BaCrSe2 (P4/nmm) by HSE => calculated E_gap 0.78 eV
FrTlSb (C2/m, no. 12) by r2SCAN+rVV10 => calculated E_gap 0.39 eV
Na2BrF8 (C2/m) by HSE => calculated E_gap 3.62 eV
La2CuRhO6 (P21/m) by r2SCAN+U => calculated E_gap 0.00 eV
SmCuW2O8 (P-1) by HSE (remark: 4f levels left out) => calculated E_gap 2.60 eV
ZrNiGe (Pnma, no. 62) by HSE => calculated E_gap 0.00 eV
RbAgZrSeS2 (P21/m) by HSE => calculated E_gap 1.09 eV
Sn3Te2S2 (C2/m, no. 12) by HSE => calculated E_gap 0.00 eV
RbSbCl6 (C2/c, no. 15) by HSE => calculated E_gap 3.41 eV
Ba2Ta2O7 (Imma, no. 74) by HSE => calculated E_gap 4.51 eV
CeCoSiN (P4/nmm, no. 129) by HSE => calculated E_gap 0.00 eV
MgHf4Te8 (R-3m, no. 166) by HSE => calculated E_gap 0.00 eV
Sr2ZnZrS5 (Cmc21, no. 36) by HSE => calculated E_gap 1.73 eV
MnVAsO6 (P-31c, no. 163) by HSE => calculated E_gap 1.26 eV
ZrTi4Rh (C2/m, no. 12) by r²SCAN => calculated E_gap 0.00 eV
MgPtO3 (Cmcm, no. 63) by r²SCAN => calculated E_gap 2.00 eV
RbNiAsCl6 (P312, no. 149) by HSE => calculated E_gap 3.79 eV
VCrGa (C2/m, no. 12) by HSE => calculated E_gap 0.00 eV
K2ErPuTe4 (P2/m, no. 10) by HSE (remark: 4f levels left out) => calculated E_gap 1.91 eV
CsPbTbCl6 (P312, no. 149) by r2SCAN+rVV10 (remark: 4f levels left out) => calculated E_gap 5.00 eV
K2Ti2O3Se2 (C2/m, no. 12) by HSE => calculated E_gap 2.38 eV
Sc2ZrCo (Cmcm, no. 63) by r²SCAN => calculated E_gap 0.00 eV
EuAlF5 (Immm, no. 71) by HSE => calculated E_gap 3.20 eV
Tb4SiBr6 (Pbam, no. 55) by HSE (remark: 4f levels left out) => calculated E_gap 0.00 eV
Sc2Rh5ZnSi2 (P4/mbm) by r²SCAN => calculated E_gap 0.00 eV
Mg4RhPd2Ag (R-3m, no. 166) by r²SCAN => calculated E_gap 0.00 eV
Na4Er3YSe8 (R-3m) by HSE (remark: 4f levels left out) => calculated E_gap 2.66 eV
B2AsP (I-42d, no. 122) by HSE => calculated E_gap 1.86 eV
ThZrF8 (P21/c) by r²SCAN => calculated E_gap 6.64 eV
HgUO4 (Cmmm, no. 65) by HSE => calculated E_gap 3.42 eV
Sn3TeSe2 (Immm, no. 71) by HSE => calculated E_gap 0.00 eV
Ag2CuPS4 (I-4, no. 82) by HSE => calculated E_gap 2.34 eV